{"compound": "GaCd3SbSe2S", "space_group": "No. 25", "method": "r²SCAN", "enthalpy of formation [eV per atom]": -0.60}
{"compound": "CaScAuB3C3Bi", "space_group": "No. 146", "method": "r2SCANh", "enthalpy of formation [eV per atom]": -0.39}
{"compound": "KCaWReO8", "space_group": "P2/c", "method": "r²SCAN", "enthalpy of formation [eV per atom]": -2.44}
{"compound": "Ga2MnGeN4", "space_group": "No. 31", "method": "HSE06", "enthalpy of formation [eV per atom]": -0.45}
{"compound": "Zr3Nb3C", "space_group": "Fd-3m", "method": "r²SCAN", "enthalpy of formation [eV per atom]": -0.22}
{"compound": "Al7Sb9", "space_group": "No. 160", "method": "r2SCAN+rVV10", "enthalpy of formation [eV per atom]": -0.10}
{"compound": "Ga4GeTe4", "space_group": "I-4", "method": "r2SCANh", "enthalpy of formation [eV per atom]": -0.40}
{"compound": "LaAgZnTeO6", "space_group": "P21", "method": "r²SCAN", "enthalpy of formation [eV per atom]": -1.79}
{"compound": "Zn3Cu2Li19Si8", "space_group": "No. 187", "method": "r²SCAN", "enthalpy of formation [eV per atom]": -0.24}
{"compound": "MoSiO4", "space_group": "No. 141", "system": "spin-unpolarized", "method": "r2SCAN+U", "enthalpy of formation [eV per atom]": -2.24}
{"compound": "CdZnBr4", "space_group": "I41cd", "method": "r²SCAN", "enthalpy of formation [eV per atom]": -1.02}
{"compound": "V2GdO4", "space_group": "No. 70", "method": "r2SCAN+U", "enthalpy of formation [eV per atom]": -2.87}